Hf1 Se5 Te1 Ti1 Zr1 (Cm) by optPBE-vdW (remark: doubtful: it includes the strain energy of another functional's geometry) => energy of mixing from HfZrTiTe6 and HfZrTiSe6 in the Cm structure 7.294 meV/atom